First-principles data

According to LAK on r2SCAN geometries, an O atom (bonded to 1 In, 2 Ga and 1 Zn at 1.89 to 2.17 Å) in amorphous InGaZnO4 (cooled at 3 K/ps) (defect-free, quenched sample 6) (remark: such values missed their lab check; a learned potential made the glass) has a ¹⁷O QCC (C_Q) of 2.79 MHz.
At the rev-vdW-DF2 level, the band of the bend of SiH bonded to two Cl and Si (2 modes per cell) at the reacting site after the step SiHCl3(g) → SiHCl2* + Cl* (at two neighbouring top atoms (bare Si and bare Si)) on otherwise H-covered Si(111) (1.2 nm² cell) (remark: the product may have lower forms) shows an intensity-weighted mean harmonic frequency of 740 cm^-1.